We ran r2SCAN+rVV10 on SnSTe [Aem2] and found that its ΔE$_f$ is -0.26 eV atom⁻¹.

We ran vdW-DF2 on InB$_4$P$_3$As$_2$ [R3m] and found that its ΔE$_f$ is -0.01 eV atom⁻¹.

When KTlCdSnTe$_4$ [I222] is calculated with PET-OMat-S (machine-learned potential), the ΔE$_f$ is -0.49 eV atom⁻¹.

We ran LDA on CaMnIrGe2 [I-4m2] and found that its ΔE$_f$ is -0.53 eV atom⁻¹.